Computed values

HSE06 on r2SCAN geometries predicts that an O atom (bonded to 1 In, 1 Ga and 1 Zn; 3.72 Å from the defect) at interstitial H (charge -1; as H on metal; nearest metals Zn at 1.6 Å, Ga at 1.7 Å, Zn at 3.0 Å, Zn at 3.2 Å and Ga at 3.3 Å) in amorphous InGaZnO4 (remark: such values missed their lab check; a learned potential made the glass; usually not the lowest form at this charge) has a quadrupole coupling C_Q of ¹⁷O of 5.31 MHz.